Calculated properties

Formula & Case & Functional & Remark & Result \\
\hline
CNH adsorbed on Al/Ni-terminated NiAl(110) precovered with 6.4 CN per nm² & 0.94 nm² cell & optB88-vdW//rev-vdW-DF2 & the same calculation in rev-vdW-DF2 missed its lab check on clean surfaces; the layer rearranges into a higher form than its reference, and a lower one may exist & formation energy E_f with respect to gaseous CH₄, NH₃ and H₂ 2.64 eV; ΔΔE_ads vs. clean surface (positive = weaker binding) 0.64 eV \\
Si-terminated HfSi(210) (lattice constants b < c < a) with adsorbed SiBr₃ & - & rev-vdW-DF2 & this method missed its lab check & formation energy E_f with respect to gaseous HBr, SiH₄ and H₂ -4.52 eV \\